Calculated properties

r2SCAN+rVV10 run on tetragonal-phase ZrO2 with space group P42/nmc, clamped to the polar phase's (001) plane at 0% biaxial strain, in its own lowest orientation finished: ECN(Zr) = 6.4, average bond length l_av of Zr = 2.148 Å, ECN(O) = 3.2, average bond length l_av of O = 2.148 Å